RPBE gives the CaIrSn₂ (010) surface (space group Cmcm) (remark: on (010), C next to Ca, H to Ca and Sn) a DFT-RPBE CH₄ dissociation barrier starting from the gas-phase molecule of 1.78 eV, a transition-state energy E_TS for dissociative adsorption of CH₄ with the RPBE functional of 1.78 eV and a DFT-RPBE energy of side-by-side CH₄ dissociation products of 1.58 eV.
RPBE predicts that the (100) surface of Lu2Y5Ni2 (space group C2/c) (remark: on (100), next to Y) has a DFT-RPBE CH₄ dissociation barrier starting from the gas-phase molecule of 0.77 eV, a transition-state energy E_TS for dissociative adsorption of CH₄ with the RPBE functional of 0.77 eV and a DFT-RPBE energy of side-by-side CH₄ dissociation products of -0.78 eV.
RPBE predicts that the Ni₉Pd₂B₁₀ (001) surface (space group C2/m) (remark: on (001), next to Pd) has a DFT-RPBE CH₄ dissociation barrier starting from the gas-phase molecule of 1.55 eV, a transition-state energy E_TS for dissociative adsorption of CH₄ with the RPBE functional of 1.55 eV and a DFT-RPBE energy of side-by-side CH₄ dissociation products of 1.17 eV.
RPBE predicts that the (100) surface of Ta2Ga5Al (space group P21) (remark: on (100), next to Ta) has a DFT-RPBE CH₄ dissociation barrier starting from the gas-phase molecule of 1.00 eV and a transition-state energy E_TS for dissociative adsorption of CH₄ with the RPBE functional of 1.00 eV.